First-principles data

Q: What does RPBE//r2SCAN+rVV10 give for the reaction BCl3(g) → BCl2* + Cl* (dissociative adsorption; BCl2 goes to the Si rest atom and Cl to the Si adatom) at an adatom and the nearest rest atom (bare Si and bare Si) on clean Si(111)-2×2 with adatoms (1.54 nm² cell) (remark: r2SCAN+rVV10 missed its lab check on barriers)?
A: The forward barrier from the adsorbed state is 0.18 eV, the E_TS relative to the separated reactants is -0.27 eV and the activation barrier for the reverse reaction is 1.05 eV.

Q: What does rev-vdW-DF2//r2SCAN+rVV10 give for the etch step (*O)3Si(CF3) + HCl(g) → (*O)2SiCl(CF3) + *OH (HCl breaking the Si-O back bond) on α-cristobalite SiO2(101) with 4.9 single silanols per nm² (1.63 nm² cell) (remark: r2SCAN+rVV10 missed its lab check on barriers)?
A: The forward barrier from the adsorbed state is 1.61 eV, the barrier height relative to the separated reactants is 1.24 eV and the reverse barrier height is 0.95 eV.